DFT results

Cu<sub>2</sub>GaAlO<sub>4</sub> [#164] / MACE-MPA-0 (machine-learned potential) / shear modulus (Hill average): 64.23 GPa / Young's modulus (Hill average): 168.8 GPa / elastic constant C11: 232.9 GPa / elastic constant C12: 79.47 GPa / elastic constant C13: 86.83 GPa / elastic constant C33: 445.0 GPa